DFT results

| crystal | system | method | remark | result |
|---|---|---|---|---|
| otherwise H-covered Si(001)-2×1 | gain peak (mostly the symmetric Si-H stretch of SiH3 bonded to Si) in the infrared difference spectrum (after less before, reacting groups only, field normal to the surface, 20 cm-1 line width) of the step SiH3Cl(g) → SiH3* + Cl* (at the two atoms of one dimer (bare Si and bare Si)), 2.4 nm² cell | r²SCAN+rVV10 | the product may have lower forms | harmonic wavenumber 2202 cm-1 |
| amorphous SiO2 with 4.1 OH per nm² | band of the O-H stretch of OH bonded to Si (one mode per cell) at the reacting site after the step (O)2Hf(NEtMe)2* + H2O → (O)2Hf(NEtMe)(OH)* + HNEtMe (earlier: Hf(NEtMe)4 binds at O-H and loses NEtMe as HNEtMe, then the grafted group loses NEtMe as HNEtMe to another O-H), 1.5 nm² cell | PBEsol | such values missed their lab check in r2SCAN+rVV10; one small patch, and a learned potential made the glass; the product may have lower forms | harmonic wavenumber 3709 cm-1 |
| GaP | O_P defect, charge -1, Cs symmetry, local vibrational mode: the only one | r2SCAN | - | harmonic wavenumber 539 cm-1; harmonic wavenumber (64-site cell, one k-point) 546 cm-1; harmonic wavenumber (¹⁸O in place of ¹⁶O at the defect's O) 511 cm-1 |
| a-Si3N4 with 4.3 NH2 sites/nm² and 4.3 NH sites/nm² | band of the antisymmetric C-H stretch of CH3 bonded to Si (6 modes per cell) at the reacting site after the step N-H* + SiMe3(NMe2) → N-SiMe3* + HNMe2, in-plane cell area of 1.2 nm² | rev-vdW-DF2 | such values missed their lab check in r2SCAN+rVV10; one small patch, and a learned potential made the glass; the product may have lower forms | harmonic wavenumber (intensity-weighted mean) 3002 cm-1 |
| alpha-Al2O3 | C_Al-Ga_Al pair, charge +2, C1 symmetry, local vibrational mode: the 2nd highest of 3 | r2SCAN | its lab check passed, but had no case like this; a nearby empty level may soften the modes too much | harmonic wavenumber 1383 cm-1; harmonic wavenumber (¹³C in place of ¹²C at the defect's C) 1343 cm-1 |
| amorphous HfO2 with 6.7 OH per nm² | band of the bend of OH bonded to two Hf (mixed with the symmetric Hf-O stretch of OH bonded to two Hf; the 6th highest in wavenumber of 6 such; 2 modes per cell), 1.2 nm² cell | PBEsol | such values missed their lab check in r2SCAN+rVV10; one small patch, and a learned potential made the glass; less sure, as it couples to atoms that were held | harmonic wavenumber (intensity-weighted mean) 455 cm-1 |
| a-InGaZnO4 with 6.9 surface OH sites per nm² | band of the bend of OH bonded to two Zn (the higher in wavenumber of 2 such; one mode per cell) at the reacting site before the step O-H* + O-WF5* → (O)2WF4* + HF (earlier: WF6 binds at O-H and loses F as HF), in-plane cell area of 1.2 nm² | r²SCAN+rVV10 | such values missed their lab check in r2SCAN+rVV10; one small patch, and a learned potential made the glass | harmonic wavenumber 893 cm-1; harmonic wavenumber with D in place of H 670 cm-1 |
| AlN(10-10), with one OH on each top Al and one H on each top N | band of the bend of OH bonded to Al (mixed with the Al-O stretch of OH bonded to Al; the higher in wavenumber of 2 such; one mode per cell) at the reacting site after the step O-H* + MoO2Cl2 → O-MoO2Cl* + HCl, 0.9 nm² cell | PBEsol | the product may have lower forms | harmonic wavenumber 793 cm-1 |